At the DFT (LDA) level, Cr5Te8 [C2/m] (remark: doubtful) shows a density of electronic states g(E) within roughly 0.4 eV on either side of the Fermi level of 0.487 states/eV per atom.

At the DFT-PBE level, the intermetallic CoFe (11-20) surface [#166] (7.5 Å thick film) (remark: doubtful: it includes the strain energy of another functional's geometry) shows a surface energy per unit area of 2.34 J/m2.